Calculated properties

HSE06//r2SCAN+rVV10 run on restructured hexagonal La2O3(0001) surface, hydroxylated with OH groups, onto which 1.7 HCl per nm² have been adsorbed, surface area of 1.20 nm² per cell (remark: a rebuilt layer, which a real surface needn't reach) finished: HOMO level of the slab's upper half relative to vacuum = -6.34 eV, E_CBM − E_vac for the slab's top half = -1.27 eV
LDA run on Ca-doped tetragonal (P42/nmc) HfO2 with Ca on 3.12% of cation sites and compensating vacancies on 1.56% of O sites, zero stress, one Hf31CaO63 special quasirandom structure (SQS) (remark: the same calculation in r2SCAN+rVV10 missed its lab check; linear only in small fields; functionals disagree widely) finished: mean strain-clamped static permittivity, electronic plus ionic = 58.1, lowest principal static κ at fixed strain = 20.0, ε2^S (static, ε1^S ≤ ε2^S ≤ ε3^S, principal values) = 66.6, maximum principal static dielectric constant, strain-clamped = 87.9
LC-ωPBE-D3(BJ)/SMD//B3LYP-D4 run on aqueous-phase reaction between H2O2 and GeH2(GeH3)2 forming GeH(OOH)(GeH3)2 and H2, in pure water, 1 M undissociated molecules, continuum solvation only (remark: checked against only a few measurements) finished: change in Gibbs energy on reaction at 25 °C = 17.2 kJ mol⁻¹
r2SCAN ΔSCF on r2SCAN+rVV10 geometries run on bare RuAl (110) substrate, F atom (bonded to C, and to Ru of the surface) of intact adsorbed CF3, adsorbed at a surface density of 1.00 × 10¹⁴ per cm² (remark: its lab check passed, but had no case like this; at best metastable, as a reacted form is lower) finished: F 1s core-level binding energy (CLBE, Fermi-level reference, aligned to one measured peak) = 685.46 eV
rev-vdW-DF2 run on the reaction Al(CH3)I* → AlI* + CH3* on Al-terminated Al3Ta(110) (remark: the saddle has no imaginary mode on a rigid slab; the surface itself rearranges) finished: aluminum-carbon distance in the activated complex (bond being broken) = 3.81 angstrom, ZPE difference between transition state and initial state = -0.03 eV
rev-vdW-DF2 run on the reaction Ir(acac)(CO)2* → Ir(CH3C(O)CC(CH3)O)(CO)2* + H* on Ir(111) precovered with 7.4 Si per nm², 1.61 nm² cell, acac: acetylacetonate finished: carbon-hydrogen distance in the activated complex (bond being broken) = 1.65 angstrom, imaginary frequency of the transition state (magnitude, rigid slab) = 1261 cm-1, net Bader charge of the adsorbate at the transition state = -1.02 e, ZPE difference between transition state and initial state = -0.18 eV
r2SCAN+rVV10 run on a free-standing (100) film of 6 cation layers cut from antipolar orthorhombic (Pbca) HfO2, indexed on a 10.0 × 5.2 × 5.0 Å cell, with 2 HF taken up on each face per 26 Å² cell (remark: not checked against measurements; sensitive to the arrangement of H; the k-mesh can miss a band edge) finished: ionisation energy I (mean of top and bottom faces) = 8.13 eV, average electron affinity (EA) of the top and bottom surfaces = 3.07 eV, calculated band gap (counting any surface states) = 5.06 eV
r2SCAN on HSE06 geometries run on 4H-SiC (space group P63mc), Zn on Si's site, 4H polytype, charge -1, spin 1/2, on the hexagonal site of Si, about Cs symmetry, nucleus: C with 4 Si at 1.88 to 1.89 Å, 2.94 Å from the atom with the most spin (remark: in a test radical the isotropic part was over 25% off the all-electron value) finished: carbon-13 contact hyperfine coupling = 11.7 MHz, dipolar part of the ¹³C hyperfine interaction, (A∥ − A_iso)/2 = 4.13 MHz